Tb2CTe [P63/mmc], (10-11) surface; r²SCAN; γ_surf: 0.98 J/m2
L12 ScIr₃ (110) [Pm-3m]; r²SCAN; γ_surf: 2.48 J/m2
Li₃SbO₄ (10-1) [P2/c]; r²SCAN; γ_surf: 0.91 J/m2
Sc4V2O9 [P-3c1], (01-11) surface; r²SCAN (remark: may be polar); γ_surf: 1.56 J/m2
SrNiGe₂ (110) [Cmcm], no spin; r²SCAN; γ_surf: 0.87 J/m2
Ba8CuIn2 [C2/m], (401) surface; r2SCAN+rVV10; γ_surf: 0.48 J/m2
TiMoB [Cmcm], (111) surface; r²SCAN; γ_surf: 2.89 J/m2
AsS₂ (11-1) [P2₁]; r2SCAN+rVV10; γ_surf: 0.23 J/m2
BaGa(BO₃)F₂ (10-12) [P6₃/m]; r²SCAN; γ_surf: 0.79 J/m2
Sr₄Ga₃Ge (001) [Amm2]; r²SCAN; γ_surf: 0.39 J/m2
CaCuAl₄ (130) [Cmcm]; r2SCAN+rVV10; γ_surf: 1.31 J/m2
Y₄Ga₂O (010) [Cmce]; r²SCAN; γ_surf: 0.92 J/m2
HoRh₆Ge₄ (11-21) [P-6m2]; r²SCAN; γ_surf: 1.79 J/m2
rock-salt YBi (100) [Fm-3m]; r²SCAN; γ_surf: 0.54 J/m2
Pr₃GaTe₂ (10-1) [C2/m]; r2SCAN+rVV10; γ_surf: 0.72 J/m2
2H-CdI₂ (0001); r2SCAN+rVV10; γ_surf: 0.11 J/m2